| formula | space group | functional | remark | bulk over shear modulus | longitudinal sound speed [km/s] | transverse sound speed [km/s] | mean sound speed [km/s] | Debye temperature [K] | minimum lattice thermal conductivity [W/(m K)] |
|---|---|---|---|---|---|---|---|---|---|
| MgPt6Ga8 | R-3 | r²SCAN | metallic, and in good metals electrons carry most of the heat | 2.90 | 4.30 | 2.09 | 2.35 | 275 | 0.73 |
| Cr₂FeIrN | Pmm2 | r²SCAN | metallic, and in good metals electrons carry most of the heat | 1.74 | 5.69 | 3.24 | 3.60 | 472 | 1.3 |
| Sn3SbF9 | Pbcm | r²SCAN | - | 1.66 | 2.55 | 1.47 | 1.63 | 188 | 0.45 |
| Na₂Y₂B₂TeO₁₀ | P2₁/c | r²SCAN | - | 2.26 | 6.28 | 3.31 | 3.71 | 481 | 1.4 |
| LaMgPt₂Si₂ | P3̄m1 | r²SCAN | metallic, and in good metals electrons carry most of the heat | 2.44 | 4.66 | 2.40 | 2.68 | 301 | 0.74 |
| Ca₂ZnZrS₅ | Cmc2₁ | r²SCAN | - | 1.52 | 4.92 | 2.91 | 3.22 | 345 | 0.77 |
| LaNbO3(TeO3) | P-1 | r²SCAN | - | 2.17 | 5.07 | 2.71 | 3.03 | 369 | 0.98 |
| Zr2GeAsTe2 | P-4m2 | r2SCAN+rVV10 | metallic, and in good metals electrons carry most of the heat | 1.37 | 3.75 | 2.28 | 2.52 | 262 | 0.56 |
| AgTaO₂F₂ | P2₁/m | r²SCAN | - | 3.03 | 3.80 | 1.82 | 2.05 | 251 | 0.70 |
| V₆RuGa | Pm3̄ | r²SCAN | metallic, and in good metals electrons carry most of the heat | 2.32 | 6.71 | 3.51 | 3.92 | 493 | 1.4 |
| ZnGeN₂ | I4̄2d | r²SCAN | - | 1.82 | 7.30 | 4.11 | 4.58 | 607 | 1.7 |
| Sc₂Ru₃Zn | R3̄m | r²SCAN | metallic, and in good metals electrons carry most of the heat | 3.22 | 5.45 | 2.55 | 2.87 | 338 | 0.92 |